DFT results

In2GeI8 [C2/m] | r²SCAN+rVV10 | first-step mass loss due to I release 19.3 %
cesium indium iodide (Cs4InI5) [I4] | r²SCAN+rVV10 | first-step mass loss due to I release 9.9 %